Computed values

crystal	case	method	remark	segregation energy, E_seg, with the solute at an interstitial site in bulk MoSi2 as reference (negative for attraction) [eV]
interstitial B at the coincidence interface of tetragonal MoSi2(110) with TiN(001)	most stable interstitial site, solute density one per 1.06 nm², cells matched 6:12 at the surfaces, in-plane twist 1.7°, TiN strains 2.7% and -3.8%	r²SCAN	not checked against measurements; an idealized interface, with no sites tried inside the TiN	-2.63